Computed values

the study of doping limits (r2SCAN, against HSE06's band edges) run on tetragonal InBa2O3Br (P4/nmm) finished: n-type Fermi-level pinning position below the conduction band edge = 0.28 eV, p-type pinning level E_pin − E_VBM = 0.83 eV
DFT (r2SCAN) run on trigonal FeTcSi (P3m1) finished: net spin moment = 0.00 μ_B/atom
r2SCAN+rVV10 run on D03 WTa3, (331) surface plane finished: work function = 4.41 eV
r2SCAN+rVV10 run on PdBr (R-3m) finished: volume = 21.9 Å3/atom